Computed values

| Crystal | Space group | Method | Electron effective mass m* [m_0] |
|---|---|---|---|
| Al2TaNbO8 | P2 | DFT (PBEsol) | 1.60 |
| GeO (germanous oxide) | Imm2, orthorhombic | r2SCAN+rVV10 | 0.76 |